{"formula": "RbV4O10", "sg": "C2/m, monoclinic", "xc": "r²SCAN", "shear modulus [GPa]": 34, "Young's modulus [GPa]": 87}
{"formula": "ScZr2Si2", "sg": "P4/mbm, tetragonal", "xc": "r²SCAN", "shear modulus [GPa]": 90, "Young's modulus [GPa]": 217}
{"formula": "Cu2FeO4", "sg": "Imma, orthorhombic", "xc": "r²SCAN+U", "shear modulus [GPa]": 65, "Young's modulus [GPa]": 173}
{"formula": "GeV2O7", "sg": "Pa-3, cubic", "xc": "r²SCAN", "shear modulus [GPa]": 42, "Young's modulus [GPa]": 103}
{"formula": "Ga2SbSe4", "sg": "P4/nnc, tetragonal", "xc": "r²SCAN+rVV10", "shear modulus [GPa]": 22, "Young's modulus [GPa]": 52}
{"formula": "ordered Sr0.25Ca0.75O", "sg": "Pm-3m, cubic", "xc": "r²SCAN", "shear modulus [GPa]": 74, "Young's modulus [GPa]": 182}
{"formula": "Rb8SnO6", "sg": "P63cm", "xc": "r²SCAN", "shear modulus [GPa]": 10, "Young's modulus [GPa]": 28}
{"formula": "baddeleyite (zirconia)", "xc": "r²SCAN", "shear modulus [GPa]": 92, "Young's modulus [GPa]": 237, "measured": "shear modulus = 97 GPa (baddeleyite), Young's modulus = 241 GPa (monoclinic)"}
{"formula": "antiperovskite Er3TlC", "xc": "PBEsol", "shear modulus [GPa]": 73, "Young's modulus [GPa]": 173}
{"formula": "fully lithiated graphite (LiC6)", "xc": "r²SCAN", "shear modulus [GPa]": 126, "Young's modulus [GPa]": 299}
{"formula": "Ni8Ge", "sg": "I4/mmm, tetragonal", "xc": "r²SCAN+rVV10", "shear modulus [GPa]": 94, "Young's modulus [GPa]": 247}
{"formula": "LiTiSe2", "sg": "P-3m1, trigonal", "xc": "LDA", "shear modulus [GPa]": 47, "Young's modulus [GPa]": 114}
{"formula": "Pd5InSe", "sg": "P4/mmm, tetragonal", "xc": "r²SCAN+rVV10", "shear modulus [GPa]": 43, "Young's modulus [GPa]": 118}
{"formula": "RbSrNb2O6", "sg": "P4/mmm, tetragonal", "xc": "r²SCAN", "shear modulus [GPa]": 111, "Young's modulus [GPa]": 280}
{"formula": "Ba6YMn(BO3)6", "sg": "P-1", "xc": "r²SCAN+U", "shear modulus [GPa]": 40, "Young's modulus [GPa]": 104}
{"formula": "Zr4SiC2", "sg": "Cmcm, orthorhombic", "xc": "r²SCAN", "shear modulus [GPa]": 103, "Young's modulus [GPa]": 256}